Calculated properties

Compound	Space group	System	Functional	Remark	Result	lab value
LaAgOSe	P4/nmm, No. 129	-	r²SCAN	-	volume 20 Å³/atom	-
SrCuScSe3	P2_1/m, No. 11	p-type conduction	r2SCAN + SOC	The undoped crystal's own electrons and holes change the coefficient by 10 μV/K or more up to 10¹⁸ per cm³ at 600 K and up to 10¹⁹ at 900 K, and the second set's often at heavier doping and lower temperature too. Those values, of which some even have their sign reversed, hang on the gap, and on giving electrons and holes the same relaxation time. r2SCAN usually makes a gap too narrow. HSE06 gives these bands a gap of 1.27 eV	Seebeck coefficient at 300 K (doping 1e+18 per cm³) 569 μV/K; Seebeck coefficient at 300 K (doping 1e+19 per cm³) 372 μV/K; Seebeck coefficient at 300 K (doping 1e+20 per cm³) 186 μV/K; Seebeck coefficient at 300 K (doping 1e+21 per cm³) 25 μV/K	-
monoclinic Dy2O3	C2/m	-	r²SCAN	-	thermal expansion at 300 K (a) 6.4 ppm/K; thermal expansion at 300 K (b) 10.1 ppm/K; thermal expansion at 300 K (c) 7.5 ppm/K	Dy2O3 (Ia-3): linear thermal expansion coefficient = 8.3 10⁻⁶/K (300 to 1113 K)
Sr3In2P4	Pnnm	-	r2SCAN+rVV10 and r2SCAN	-	electron Frohlich coupling 0.493; electron polaron binding 15 meV; electron polaron mass 0.19 m_e; hole Frohlich coupling 0.841; hole polaron binding 26 meV; hole polaron mass 0.44 m_e	-
Cu2Ga2SeS3	C2	-	r²SCAN	-	largest shear thickness coupling k2 0.1 %; largest clamped film e31f 0.09 C/m²; largest harvesting figure 0.1 GPa	-
C6H6KNaO7	P-1	holes	HSE06 + SOC	-	Seebeck coefficient at 600 K (doping 1e+18 per cm³) 764 μV/K; Seebeck coefficient at 600 K (doping 1e+19 per cm³) 565 μV/K; Seebeck coefficient at 600 K (doping 1e+20 per cm³) 366 μV/K; Seebeck coefficient at 600 K (doping 1e+21 per cm³) 159 μV/K	-
K2PdH4	I4/mmm, No. 139	-	r²SCAN	-	rms displacement at 298 K (K, c) 0.154 Å; rms displacement at 298 K (K, perpendicular to c) 0.170 Å; rms displacement at 298 K (Pd, c) 0.131 Å; rms displacement at 298 K (Pd, perpendicular to c) 0.140 Å; rms displacement at 298 K (H, c) 0.238 Å; rms displacement at 298 K (H, perpendicular to c) 0.192 Å	-
Ca2NbWO6	P2_1/c, No. 14	-	r2SCAN+U	-	rms displacement along one axis at 0 K (Ca) 0.049 Å; rms displacement along one axis at 0 K (Nb) 0.031 Å; rms displacement along one axis at 0 K (W) 0.026 Å; rms displacement along one axis at 0 K (O) 0.057 Å	-
Mg15ZnO16	P4/mmm, No. 123	-	r²SCAN	-	rms displacement at 298 K (Mg, c) 0.063 Å; rms displacement at 298 K (Mg, perpendicular to c) 0.063 Å; rms displacement at 298 K (Zn, c) 0.067 Å; rms displacement at 298 K (Zn, perpendicular to c) 0.066 Å; rms displacement at 298 K (O, c) 0.063 Å; rms displacement at 298 K (O, perpendicular to c) 0.063 Å	-
Sr2Mn3Sb2O2	I4/mmm, No. 139	temp. 300 K	r²SCAN	metallic, and in good metals electrons carry most of the heat; the lattice part leaves out scattering by electrons, so may be too high	lattice thermal conductivity 3.1 W/(m K); isotopically pure lattice thermal conductivity 3.1 W/(m K); lattice thermal conductivity in 100 nm grains 2.3 W/(m K); lattice thermal diffusivity 1.6 mm²/s; isochoric heat capacity 1.94 MJ/(m³ K); heat capacity weighted anharmonic linewidth percent of frequency 2.8	-
FeN2F2	C2/m, No. 12	-	r2SCAN+rVV10 and HSE06	-	electronic permittivity 2.08; ionic permittivity 1.67; refractive index 1.44; birefringence 0.030; reflectance below the gap 0.033; electronic polarisability 4.46 Å³ per formula unit	-
Tl2Hg3S4	C2/c, No. 15	-	r2SCAN+rVV10	-	mean phonon frequency (Tl) 47 cm-1; mean phonon frequency (Hg) 66 cm-1; mean phonon frequency (S) 215 cm-1	-
Cd5TeS4	R3m, No. 160	n-type conduction	r2SCAN + SOC	The undoped crystal's own electrons and holes change the coefficient by 10 μV/K or more up to 10¹⁸ per cm³ at 300 K, up to 10¹⁹ at 600 K and up to 10¹⁹ at 900 K, and the second set's often at heavier doping and lower temperature too. Those values hang on the gap, and on giving electrons and holes the same relaxation time. r2SCAN can close a real gap. HSE06 gives these bands a gap of 0.31 eV	highest power factor over relaxation time (300 K) 1.3 ×10¹⁰ W/(m K² s); highest power factor over relaxation time (600 K) 3.6 ×10¹⁰ W/(m K² s); highest power factor over relaxation time (900 K) 6.2 ×10¹⁰ W/(m K² s)	-
NiPt(CN)6	Fm-3m, No. 225	-	r²SCAN	-	highest phonon frequency 2328 cm-1; mean phonon frequency 601 cm-1; Debye temperature of the mean phonon frequency 1153 K; widest phonon gap 1733 cm-1; zero point energy 111.8 meV/atom; isochoric specific heat at 298 K 0.587 J/(g K)	-
BaYTe2F	P4/mmm, No. 123	-	r2SCAN+rVV10	-	isochoric specific heat at 298 K 0.238 J/(g K)	-
rhombohedral CrBr3	-	temp. 300 K	r2SCAN+U+rVV10	-	lattice thermal conductivity 4.0 W/(m K); isotopically pure lattice thermal conductivity 4.1 W/(m K); lattice thermal conductivity in 100 nm grains 2.9 W/(m K); lattice thermal diffusivity 2.8 mm²/s; isochoric heat capacity 1.47 MJ/(m³ K); heat capacity weighted anharmonic linewidth percent of frequency 0.90	-
BaO	P6_3/mmc, No. 194	-	r²SCAN	-	highest polar longitudinal frequency 417 cm-1	BaO (cubic, Fm-3m): zone-centre LO phonon = 425 cm⁻¹
BaNb2O3(PO4)2	R-3c, No. 167	temp. 300 K	r²SCAN	-	frequency below which heat is carried (50%) 73 cm-1; frequency below which heat is carried (90%) 398 cm-1	-
La2O2(CO3)	Ama2, No. 40	n-type conduction	HSE06 + SOC	-	Seebeck coefficient at 600 K (doping 1e+18 per cm³) -670 μV/K; Seebeck coefficient at 600 K (doping 1e+19 per cm³) -472 μV/K; Seebeck coefficient at 600 K (doping 1e+20 per cm³) -277 μV/K; Seebeck coefficient at 600 K (doping 1e+21 per cm³) -101 μV/K	-
BaTiSi3O9	P-6c2, No. 188	p-type conduction	r2SCAN + SOC	-	Seebeck coefficient at 600 K (doping 1e+18 per cm³) 763 μV/K; Seebeck coefficient at 600 K (doping 1e+19 per cm³) 565 μV/K; Seebeck coefficient at 600 K (doping 1e+20 per cm³) 367 μV/K; Seebeck coefficient at 600 K (doping 1e+21 per cm³) 174 μV/K	-
Cd2OS	I-42d	-	r²SCAN	-	elastic constant (C11) 92.0 GPa; elastic constant (C12) 76.0 GPa; elastic constant (C13) 76.5 GPa; elastic constant (C33) 92.0 GPa; elastic constant (C44) 29.4 GPa; elastic constant (C66) 21.9 GPa	-
Ba7Zr(BO3)6	R-3	at 300 K	r²SCAN	-	lattice thermal conductivity 1.0 W/(m K); isotopically pure lattice thermal conductivity 1.0 W/(m K); lattice thermal conductivity in 100 nm grains 0.90 W/(m K); lattice thermal diffusivity 0.53 mm²/s; isochoric heat capacity 1.92 MJ/(m³ K); heat capacity weighted anharmonic linewidth percent of frequency 3.8	-
Ba2SiSe4	P2_1/m, No. 11	-	r2SCAN+rVV10	-	rms displacement at 298 K (Se, a) 0.123 Å; rms displacement at 298 K (Se, b) 0.131 Å; rms displacement at 298 K (Se, c) 0.114 Å	-
V2Fe3Ge2	R3m, No. 160	-	r²SCAN	-	highest phonon frequency 398 cm-1; highest longitudinal phonon frequency at gamma 398 cm-1; mean phonon frequency 245 cm-1; Debye temperature of the mean phonon frequency 471 K; widest phonon gap 0 cm-1; zero point energy 45.6 meV/atom	-
Ga2Te2Se	Cc, No. 9	temp. 300 K	r2SCAN+rVV10	-	lattice thermal conductivity within one 100 nm grain (a) 1.3 W/(m K); lattice thermal conductivity within one 100 nm grain (b) 1.1 W/(m K); lattice thermal conductivity within one 100 nm grain (c) 1.9 W/(m K)	-
Mg2ScNbN4	P2/m, No. 10	-	HSE06 + SOC	-	undoped Seebeck coefficient (600 K) -291 μV/K; undoped Seebeck coefficient (900 K) -207 μV/K	-
CuMgCr4Se8	F-43m, No. 216	temp. 300 K	r²SCAN	-	median free path (heat carriers) 97 nm; median speed (heat carriers) 2.1 km/s; median lifetime (heat carriers) 32 ps	-
defect chalcopyrite CdAl2S4	I-4, No. 82	n-type conduction	HSE06 + SOC	-	highest power factor over relaxation time (with a coefficient of at least 100 microvolt per K, 900 K) 11 ×10¹⁰ W/(m K² s)	-
P2Te2O9	Cc, No. 9	-	r²SCAN	-	mean linear thermal expansion (1000 K) 11.9 ppm/K	-
NaGaH3BP2O10	C2/c, No. 15	-	r²SCAN	has imaginary modes	most imaginary phonon frequency -562 cm-1; highest phonon frequency 3569 cm-1; highest longitudinal phonon frequency at gamma 3569 cm-1	-
Ba3Sc2O5Se	P4/mmm, No. 123	n-type conduction	HSE06 + SOC	-	highest power factor over relaxation time (with a coefficient of at least 100 microvolt per K, 300 K) 3.6 ×10¹⁰ W/(m K² s)	-
TaS3	P2_1/m, No. 11	-	r2SCAN + SOC	The undoped crystal's own electrons and holes change the coefficient by 10 μV/K or more up to 10¹⁹ per cm³ at 300 K, up to 10²⁰ at 600 K and up to 10²⁰ at 900 K, and the second set's often at heavier doping and lower temperature too. Those values, of which some even have their sign reversed, hang on the gap, and on giving electrons and holes the same relaxation time. r2SCAN usually makes a gap too narrow. HSE06 gives these bands a gap of 0.49 eV	undoped Seebeck coefficient (third, 300 K) -122 μV/K; undoped Seebeck coefficient (third, 600 K) -53 μV/K; undoped Seebeck coefficient (third, 900 K) -24 μV/K	-